Calculated properties

compound & symmetry & system & expt. & method & result \\
\hline
Ca₂Li₂STeF₂ & P4mm & - & - & r2SCAN+rVV10 & onset of the high-absorption region (α ≥ 10/μm) 4.071 eV; R(589 nm) 14.60 %; real part of the complex refractive index at 589 nm 2.236; 589 nm extinction coefficient 0.000; real part of the complex refractive index at 193 nm 2.123; 193 nm extinction coefficient 1.447 \\
BeCaO2 & I-42d & +1.5% biaxial strain in the (001) plane & - & DFT-PBEsol & onset of the high-absorption region (α ≥ 10/μm) 5.567 eV; R(589 nm) 11.03 %; real part of the complex refractive index at 589 nm 1.994; 589 nm extinction coefficient 0.000; real part of the complex refractive index at 193 nm 2.570; 193 nm extinction coefficient 0.732 \\
K₂Au₂HfTe₄ & C222 & - & - & LAK & onset of the high-absorption region (α ≥ 10/μm) 1.772 eV; R(589 nm) 36.11 %; real part of the complex refractive index at 589 nm 3.625; 589 nm extinction coefficient 1.142; real part of the complex refractive index at 193 nm 1.678; 193 nm extinction coefficient 1.769 \\
K2CuAuI6 & I4/mmm & - & - & DFT-HSE06 & onset of the high-absorption region (α ≥ 10/μm) 1.154 eV; real part of the complex refractive index at 589 nm 1.512; 589 nm extinction coefficient 1.696; real part of the complex refractive index at 193 nm 2.284; 193 nm extinction coefficient 0.959 \\
NaCaSb & F-43m & - & - & DFT-HSE06 & onset of the high-absorption region (α ≥ 10/μm) 2.652 eV; R(589 nm) 23.49 %; real part of the complex refractive index at 589 nm 2.881; 589 nm extinction coefficient 0.000; real part of the complex refractive index at 193 nm 0.628; 193 nm extinction coefficient 1.968 \\
ordered Si₀.₅Ge₀.₅ & P4̄m2 & +0.5% biaxial strain in the (100) plane & - & DFT-PBEsol & onset of the high-absorption region (α ≥ 10/μm) 1.814 eV; R(589 nm) 47.95 %; real part of the complex refractive index at 589 nm 5.186; 589 nm extinction coefficient 1.260; real part of the complex refractive index at 193 nm 0.717; 193 nm extinction coefficient 2.575 \\
GeF4 & I-43m & at 2 GPa & - & DD-r2SCANH & onset of the high-absorption region (α ≥ 10/μm) 12.47 eV; R(589 nm) 1.918 %; real part of the complex refractive index at 589 nm 1.321; 589 nm extinction coefficient 0.000; real part of the complex refractive index at 193 nm 1.351; 193 nm extinction coefficient 0.000 \\
Be₂Zn₂STe₃ & Pmm2 & at 2 GPa & - & B1WC & onset of the high-absorption region (α ≥ 10/μm) 3.712 eV; R(589 nm) 21.86 %; real part of the complex refractive index at 589 nm 2.756; 589 nm extinction coefficient 0.000; real part of the complex refractive index at 193 nm 2.247; 193 nm extinction coefficient 2.824 \\
Li3AgLu4S8 & P-3m1 & - & - & DFT-HSE06 & onset of the high-absorption region (α ≥ 10/μm) 3.511 eV; R(589 nm) 19.40 %; real part of the complex refractive index at 589 nm 2.574; 589 nm extinction coefficient 0.000; real part of the complex refractive index at 193 nm 2.639; 193 nm extinction coefficient 0.973 \\
Fr₂PdF₆ & Fm3̄m & - & - & DFT-HSE06 & onset of the high-absorption region (α ≥ 10/μm) 5.907 eV; R(589 nm) 4.956 %; real part of the complex refractive index at 589 nm 1.573; 589 nm extinction coefficient 0.000; real part of the complex refractive index at 193 nm 1.587; 193 nm extinction coefficient 0.873 \\
c-BN & - & - & refractive index 2.117 (zincblende, nominally at 540-590 nm) & DFT-HSE06 & onset of the high-absorption region (α ≥ 10/μm) 10.62 eV; R(589 nm) 11.54 %; real part of the complex refractive index at 589 nm 2.029; 589 nm extinction coefficient 0.000; real part of the complex refractive index at 193 nm 2.193; 193 nm extinction coefficient 0.000 \\
Li₃N & P6/mmm & - & refractive index 2.12 (at 589 nm, only one index listed) & mTASK & onset of the high-absorption region (α ≥ 10/μm) 2.787 eV; R(589 nm) 15.10 %; real part of the complex refractive index at 589 nm 2.271; 589 nm extinction coefficient 0.000; real part of the complex refractive index at 193 nm 0.763; 193 nm extinction coefficient 0.787 \\
stannite Cu₂ZnSiS₄ & I4̄2m & +1.6% biaxial strain in the (110) plane & - & DFT-r2SCAN & onset of the high-absorption region (α ≥ 10/μm) 2.977 eV; R(589 nm) 23.77 %; real part of the complex refractive index at 589 nm 2.900; 589 nm extinction coefficient 0.084; real part of the complex refractive index at 193 nm 2.498; 193 nm extinction coefficient 1.476 \\
VSn2O6 & P42/mnm & on the lattice of MoSn2O6 & - & DFT-r2SCAN & onset of the high-absorption region (α ≥ 10/μm) 2.528 eV; R(589 nm) 21.36 %; real part of the complex refractive index at 589 nm 2.719; 589 nm extinction coefficient 0.013; real part of the complex refractive index at 193 nm 1.911; 193 nm extinction coefficient 1.131 \\
CaLa2HfO6 & R-3 & - & - & DFT-HSE06 & onset of the high-absorption region (α ≥ 10/μm) 6.638 eV; R(589 nm) 10.59 %; real part of the complex refractive index at 589 nm 1.965; 589 nm extinction coefficient 0.000; real part of the complex refractive index at 193 nm 2.607; 193 nm extinction coefficient 0.024 \\
InSbSSe2 & P3m1 & -0.5% uniaxial strain along [11-20] & - & OFR2 & onset of the high-absorption region (α ≥ 10/μm) 1.630 eV; R(589 nm) 45.72 %; real part of the complex refractive index at 589 nm 3.993; 589 nm extinction coefficient 2.120; real part of the complex refractive index at 193 nm 1.297; 193 nm extinction coefficient 1.608 \\